Q: What does r²SCAN give for tetragonal Rh₄Pt [I4/m]?
A: The D(E) averaged from about 0.4 eV below to about 0.4 eV above E_F is 1.426 states/eV per atom.

Q: What does r²SCAN give for Sr_Ba in orthorhombic Ba₂Au₃SnSb₄ [C222] (1 of 6 replaced)?
A: The D(E) averaged from about 0.4 eV below to about 0.4 eV above E_F is 0.304 states/eV per atom.

Q: What does HSE06 give for alpha-YC₂?
A: The D(E) averaged from about 0.4 eV below to about 0.4 eV above E_F is 0.219 states/eV per atom.

Q: What does GFN1-xTB (tight binding) give for Si_Sn in tetragonal SnGe₉ [I4̄m2] (1 of 5 replaced)?
A: The D(E) averaged from about 0.4 eV below to about 0.4 eV above E_F is 0.073 states/eV per atom.

Task: estimate the r²SCAN result for neutral V_Sr in tetragonal SrY₃Zn₄ [P4/mmm] (32-atom host supercell).
Answer: D(E) averaged from about 0.4 eV below to about 0.4 eV above E_F 0.717 states/eV per atom

Q: What does LDA give for rhombohedral Be₁₇Zr₂ [R3̄m]?
A: The D(E) averaged from about 0.4 eV below to about 0.4 eV above E_F is 0.162 states/eV per atom.

Q: What does r²SCAN give for neutral V_Fe (site 2 of 3) in orthorhombic Fe₄Co₃NiB₄ [Amm2] (36-atom host supercell)?
A: The D(E) averaged from about 0.4 eV below to about 0.4 eV above E_F is 0.552 states/eV per atom, the spin polarization near the Fermi level is -52.14 %, the total spin magnetic moment of the cell is 39.04 μB and the largest single-site spin moment (m_max) is 2.747 μB.

Q: What does r²SCAN give for tetragonal Hf₄CuZn [P4/mmm]?
A: The D(E) averaged from about 0.4 eV below to about 0.4 eV above E_F is 0.600 states/eV per atom.

Q: What does r²SCAN give for Pb_As in tetragonal PdAsO₄ [I4₁md] (1 of 6 replaced)?
A: The D(E) averaged from about 0.4 eV below to about 0.4 eV above E_F is 0.286 states/eV per atom.

Task: estimate the r²SCAN result for Fe_Ni in tetragonal Mg₂NiAu₄ [I4/mmm] (1 of 4 replaced).
Answer: D(E) averaged from about 0.4 eV below to about 0.4 eV above E_F 0.308 states/eV per atom, spin polarization near the Fermi level 0.10 %, total spin magnetic moment of the cell 2.514 μB and largest single-site spin moment (m_max) 2.881 μB

Task: estimate the mBEEF result for cubic MnAl [Pm3̄m].
Answer: D(E) averaged from about 0.4 eV below to about 0.4 eV above E_F 0.608 states/eV per atom, spin polarization near the Fermi level -21.36 % and largest single-site spin moment (m_max) 2.948 μB
Experiment gives MnAl (τ, P4/mmm) an ordered moment of 1.94 μB (for Mn).

Q: What does r2SCAN+SOC give for monoclinic Ti₁₁SbAl₄C₈ [Pm] (two dopants in close proximity)?
A: The D(E) averaged from about 0.4 eV below to about 0.4 eV above E_F is 0.345 states/eV per atom.

Task: estimate the HSE06 result for neutral V_Al in tetragonal CoCu₆Al [P4/mmm] (32-atom host supercell).
Answer: D(E) averaged from about 0.4 eV below to about 0.4 eV above E_F 0.242 states/eV per atom, total spin magnetic moment of the cell 0.000 μB and largest single-site spin moment (m_max) 2.015 μB

Q: What does r2SCAN+SOC give for a neutral Au interstitial in Sr3Au4Al2 [C2/m] (27-atom cell)?
A: The D(E) averaged from about 0.4 eV below to about 0.4 eV above E_F is 0.465 states/eV per atom.

Task: estimate the HSE06 result for AmAs [Fm-3m].
Answer: D(E) averaged from about 0.4 eV below to about 0.4 eV above E_F 0.935 states/eV per atom, spin polarization near the Fermi level 79.00 % and largest single-site spin moment (m_max) 6.073 μB

Q: What does HSE06 give for monoclinic NbW₂Mo₈ [C2/m]?
A: The D(E) averaged from about 0.4 eV below to about 0.4 eV above E_F is 0.394 states/eV per atom.

Task: estimate the PBEsol result for a neutral C vacancy (site 1 of 2) in Hf6ZrC3N4 [C2/m] (42-atom cell).
Answer: D(E) averaged from about 0.4 eV below to about 0.4 eV above E_F 0.229 states/eV per atom

Task: estimate the r2SCAN+SOC result for Sn_Al in Nb₂AlC MAX phase [P6₃/mmc] (1 of 8 replaced).
Answer: D(E) averaged from about 0.4 eV below to about 0.4 eV above E_F 0.351 states/eV per atom

Q: What does PBEsol give for neutral V_Pt in tetragonal CaYPt₂ [P4/mmm] (32-atom host supercell)?
A: The D(E) averaged from about 0.4 eV below to about 0.4 eV above E_F is 0.438 states/eV per atom.

Task: estimate the PBEsol result for Ni_Fe (next to 4 Al and 8 Fe) in tetragonal Fe₆GaAl [P4/mmm] (Ni doping level: 16.7%).
Answer: D(E) averaged from about 0.4 eV below to about 0.4 eV above E_F 0.762 states/eV per atom, spin polarization near the Fermi level -39.50 %, total spin magnetic moment of the cell 11.65 μB and largest single-site spin moment (m_max) 2.350 μB

Task: estimate the PBEsol result for Zr_Y in hexagonal Y₂Pt₃Cu [P6₃/mmc] (1 of 12 replaced).
Answer: D(E) averaged from about 0.4 eV below to about 0.4 eV above E_F 0.462 states/eV per atom

Q: What does vdW-DF3-opt2 give for Ti_Ta in D022 TaPd₃ (1 of 9 replaced)?
A: The D(E) averaged from about 0.4 eV below to about 0.4 eV above E_F is 0.412 states/eV per atom.

Q: What does HSE06 give for a neutral Ru vacancy in RuIrO4 [I41md] (24-atom cell)?
A: The D(E) averaged from about 0.4 eV below to about 0.4 eV above E_F is 0.265 states/eV per atom.

Task: estimate the MS0 result for Fe_Mn (8-fold site) in tetragonal Ti₂WMn₃ [P4/mmm] (Fe doping level: 8.33%) (remark: doubtful: the average over energy may be far from the value at the Fermi level itself, and can even change the other way).
Answer: D(E) averaged from about 0.4 eV below to about 0.4 eV above E_F 0.512 states/eV per atom